With PBE+D3(BJ), we obtain for a 2D form of zinc(II) chloride (biaxial strain ε∥ = +1%) a VBM depth below vacuum of 7.98 eV.